| crystal | space group | functional | result |
|---|---|---|---|
| YIrPtSi2 | P4/nmm | PBE | density 10.39 g/cm³; cohesive energy 6.35 eV/atom; states at Fermi level 0.31 per eV per atom |
| CdPtF4 | I4/mcm | r2SCAN | volume 13 Å³ per atom |